DFT results

Compound, Case, Functional, WBI between Mn and the ligand's donor O, Mn-OH bond order (Wiberg), Lowest Mn–O(H2O) WBI, Highest Wiberg bond index (WBI) between Mn and a coordinated water molecule
[Mn(HNO3)(OH)(H2O)4]²⁺ in aqueous solution, "octahedral, quintet, ligand bound by 1 O, protonated at O; ligand, in any protonation state: nitrate", ωB97M-V/SMD//B3LYP-D4 with no outer waters, 0.13, 0.67, 0.21, 0.30